First-principles data

[rev-vdW-DF2] a 6-atom Sn cluster on monolayer 1T-PtSe2, lowest form found, unreacted with the surface (remark: the same calculation in r2SCAN+rVV10 missed its lab check; the program warned about an electronic state): binding energy per atom against free atoms (positive if bound) = 2.81 eV
[rev-vdW-DF2] SiO2(101)-supported In_3 (α-cristobalite phase, 2.4 –OSiMe3 and 2.4 –OH per nm² of surface), lowest-energy isomer identified, without surface reaction (remark: the same calculation in r2SCAN+rVV10 missed its lab check; may include a change of the surface itself; an atom lies within the surface): binding energy per atom against free atoms (positive if bound) = 1.16 eV